Calculated properties

crystal  symmetry  system  method  result
ordered LiCl<sub>0.5</sub>I<sub>0.5</sub>  I-42d  (001)-plane biaxial strain: +1.5%  vdW-DF3-opt1  energy relative to the unstrained cell 0.509 meV/atom; mean in-plane stress, positive in tension 0.230 GPa
GaHf<sub>4</sub>Si  I422  -  PBEsol  lowest optical phonon at the zone centre (negative if imaginary) 86.02 cm⁻¹; resistivity from phonons at 300 K (in the basal plane) 42.20 μΩ cm; resistivity from phonons at 300 K (along c) 17.70 μΩ cm; electron-phonon coupling constant λ 0.357; electrons' mean free path at 300 K 5.026 nm